Simulation summary

compound & space group & case & functional & remark & result \\
\hline
chalcopyrite-type CuPN$_{2}$ & - & cobalt dopant on a phosphorus site (CoP), on 1 of 8 sublattice sites & r²SCAN & - & lattice constant a 4.454 Å; lattice constant c 7.816 Å; mean distance from the doped site to its 4 nearest neighbours 1.830 Å; change in volume per atom 1.337 % \\
tetragonal La$_{2}$NBi (100) & P4/nmm & 9.5 Å slab & r²SCAN & - & electron affinity 2.31 eV \\
rhombohedral Hf$_{9}$Se$_{2}$S$_{16}$ & R3m & far configuration & rVV10 & - & calculated widest gap near the Fermi level 0.931 eV; calculated gap between filled and empty levels 0.931 eV \\
W4ReS9Te & Cm & - & r2SCAN+D3(BJ) & - & density of states within about 0.4 eV of the Fermi level 0.244 states/eV per atom; spin polarisation near the Fermi level 17.60 %; largest spin moment on one atom 0.620 μB \\
trigonal ordered Ga$_{0.75}$Al$_{0.25}$P & P3m1 & neutral antisite gallium on the phosphorus sublattice (GaP) (site 3 of 8), 48 atoms per supercell & DFT-LDA & - & largest spin moment on one atom 0.000 μB \\
inverse perovskite Sc$_{3}$InN & - & tungsten dopant on an indium site (WIn), on 1 of 8 sublattice sites & revTPSS & - & density of states within about 0.4 eV of the Fermi level 0.513 states/eV per atom \\
tetragonal Ti$_{4}$CuGa$_{5}$ & P4/m & - & GGA-PBEsol & - & density of states within about 0.2 eV of the Fermi level 0.631 states/eV per atom; shear modulus (Hill average) 70.23 GPa; Young's modulus (Hill average) 178.2 GPa; elastic constant C11 208.2 GPa; elastic constant C12 80.19 GPa; elastic constant C13 97.87 GPa \\
orthorhombic TiMn$_{2}$Ga$_{3}$ & Cmmm & - & GGA-PBEsol & - & volume 13.7 Å³/atom \\
HfSnGe2O8 & Imm2 & (100) surface, 9.8 Å film & HSE & - & mean distance to the nearest neighbour 1.876 Å; distance between the film's outermost nuclei 9.022 Å; shortest distance between two atoms 1.775 Å \\
tetragonal ordered Hf$_{0.5}$Ti$_{1.5}$P & I4mm & - & SevenNet-0 (machine-learned potential) & without LO-TO splitting & highest zone-center phonon frequency 367 cm-1 \\
tetragonal Ti$_{5}$S$_{4}$ & I4/m & chlorine dopant on a sulfur site (ClS), on 1 of 12 sublattice sites & GGA-PBEsol & - & density of states within about 0.4 eV of the Fermi level 0.695 states/eV per atom \\
orthorhombic Ga$_{5}$AlP$_{6}$ & Pmm2 & silicon dopant on a phosphorus site (SiP) (site 1 of 4), on 1 of 12 sublattice sites & GGA-PBEsol & - & substitution energy 2.13 eV \\
TaWSe3Te & Imm2 & neutral Te-on-Se antisite (site 2 of 3), 24-atom cell & HSE & - & density of states within about 0.4 eV of the Fermi level 0.358 states/eV per atom \\
Ag2CuTiS4 & I-42m & V substituting for Ti, 1 in 4 & r²SCAN & - & density of states within about 0.4 eV of the Fermi level 0.482 states/eV per atom \\
monoclinic ZrPtSe$_{4}$ & C2/m & - & PET-MAD-S 1.6+D3(BJ) (machine-learned potential) & - & bulk modulus 32 GPa \\
hexagonal Sc$_{6}$CuTe$_{2}$ & P$\bar{6}$2m & neutral tellurium-site vacancy (VTe), 27 atoms per supercell & r2SCAN-L & - & density of states within about 0.4 eV of the Fermi level 1.222 states/eV per atom \\
Zn4P6N12S & I-43m & Sn substituting for P, 1 in 12 & r²SCAN & - & lattice constant a 8.264 Å; mean distance from the doped site to its 4 nearest neighbours 1.972 Å; change in volume per atom 3.221 % \\
BaCaTe4 & P4/nbm & Sc substituting for Ca, 1 in 8 & r2SCAN+rVV10 & - & substitution energy 1.23 eV \\
Ca3Mg2Ga & Cmmm & (100) surface, 8.0 Å film & TASK & - & density of states within about 0.2 eV of the Fermi level 0.651 states/eV per atom \\
monoclinic iridium monosilicide (010) & P2$_{1}$/c & 20.5 Å slab & HSE & - & calculated band gap 0.00 eV \\
tetragonal LaCoNiP$_{2}$ (100) & I$\bar{4}$m2 & 3.8 Å slab & BEEF-vdW & - & net magnetic moment 0.00 μB/atom \\
orthorhombic TaRh$_{2}$ (010) & Cmmm & 17.9 Å slab & PET-OMat-S (machine-learned potential) & - & surface energy 2.63 J/m2 \\
orthorhombic Hf$_{3}$Zr$_{2}$MnGaSb$_{2}$ & Amm2 & - & GGA-PBEsol & - & volume 20.5 Å³/atom \\
trigonal Mg$_{2}$ZnO$_{3}$ & P$\bar{3}$m1 & neutral hydrogen interstitial ($\mathrm{H_{i}}$), 24 atoms per supercell & mBJ & - & net spin moment of the cell 1 μB; largest spin moment on one atom 0.215 μB \\
cubic Ca$_{3}$AlO & Pm$\bar{3}$m & - & MACE-MPA-0 (machine-learned potential) & - & bulk modulus 49 GPa \\
In5AsSb4 & Imm2 & - & GGA-PBEsol & - & shear modulus (Hill average) 21.40 GPa; Young's modulus (Hill average) 55.36 GPa; Poisson's ratio (Hill average) 0.294; Vickers hardness (empirical estimate) 3.231 GPa; longitudinal speed of sound in a polycrystal 3.594 km/s; transverse speed of sound in a polycrystal 1.943 km/s \\
cubic SrTiO3 & Pm-3m & Co substituting for Ti, 1 in 8 & PBEsol+U+SOC & - & net spin moment of the cell 4.979 μB; largest spin moment on one atom 3.352 μB; largest orbital moment on one atom, in size 0.111 μB \\
La4Ti3O12 & R-3 & Mn substituting for Ti (site 2 of 2), 1 in 6 & r2SCAN+rVV10 & - & substitution energy 4.04 eV \\
tetragonal Ti$_{4}$NbGe$_{3}$ (101) & I4/mcm & 4.5 Å slab & GGA-PBEsol & - & calculated band gap 0.00 eV \\
CaRuBi2O8 & P2/m & neutral Bi vacancy, 24-atom cell, from the pure elements & HSE & doubtful: it includes the strain energy of another functional's geometry & formation energy 6.07 eV \\
RuRhCoAl3 & P4mm & Ga substituting for Al (next to 4 Rh and 4 Ru), 1 in 12 & r²SCAN & - & substitution energy 0.83 eV \\
monoclinic Mg$_{2}$Cd$_{5}$HgTe$_{8}$ & Cm & neutral cadmium-site vacancy (VCd) (site 3 of 3), 32 atoms per supercell & r²SCAN & - & mean outward shift of the defect site's first shell of neighbours -0.179 Å; largest shift of a host atom 0.280 Å \\